wurtzite AlN (P63mc), Sr on Al's site, charge +2, spin 3/2, about Cs symmetry, nucleus: Al with 4 N at 1.85 to 1.92 Å, 1.92 Å from the atom with the most spin, mean of 2 alike by hybrid DFT (HSE06) (remark: the ground state is unsure; the isotropic part lacks core polarization) => isotropic ²⁷Al HFCC -8.69 MHz, b(²⁷Al) = (A_∥ − A_iso)/2 0.22 MHz
alpha-Al2O3 (R-3c), C-for-Al substitution complexed with a Cl-for-O substitution, charge +1, spin 1/2, about C1 symmetry, nucleus: Al with 6 O at 1.81 to 2.04 Å, 3.03 Å from the atom with the most spin by DD-PBE0 on HSE06 geometries (remark: the isotropic part lacks core polarization) => isotropic ²⁷Al HFCC 17.6 MHz, b(²⁷Al) = (A_∥ − A_iso)/2 1.72 MHz